Calculated properties

Within TM, triclinic VCsOBr₃Cl in P1 (remark: doubtful: it includes the strain energy of another functional's geometry) is found to have a ΔHf of -1.58 eV per atom.
tetragonal Pb₂CdMgP₄ in I-4 was studied in DFT (r2SCAN), where its ΔHf equals -0.11 eV per atom.